Within DFT-r2SCAN, interstitial Ge in amorphous TiSi (atom relaxed after insertion at the largest voids, unweighted mean over sites) (remark: a learned potential made the glass) is found to have a net Bader charge on Ge in the relaxed resting position of -1.12 e, a V_Bader(Ge) at the energy minimum of 19.9 Å^3, a Ge magnetic moment at the energy minimum of 0 μ_B and a d_NN of Ge at its relaxed site of 2.43 Å.
A surface Ge atom (bonded to 4 Ge, and to Al of the adsorbate; 1.9 Å below the adsorbate-free surface's top heavy atom) beside the adsorbed product of the step AlMe2* → AlMe* + Me* (earlier: AlMe3 monomer dissociates at its bond to Me) on clean Ge(100)-p(2×2) with buckled dimers (areal coverage of 0.78 per square nanometer) was studied in r2SCAN on r2SCAN+rVV10 geometries (remark: the product may have lower forms), where its Bader atomic charge q(Ge) in the electronic ground state equals -0.22 e and its Bader charge of Ge with the core hole (hole charge included) equals -0.54 e.
A surface Ge atom (bonded to Si and 2 Ge, and to O of the adsorbate; 0.6 Å below the adsorbate-free surface's top heavy atom) beside intact adsorbed O3 on clean, dimerized Si0.5Ge0.5(100) with p(2x2) dimer buckling (areal coverage of 0.82 per square nanometer) was studied in r2SCAN on r2SCAN+rVV10 geometries (remark: one random arrangement of the alloy; at best metastable, as a reacted form is lower), where its Bader atomic charge q(Ge) in the electronic ground state equals 0.43 e and its Bader charge of Ge with the core hole (hole charge included) equals 0.12 e.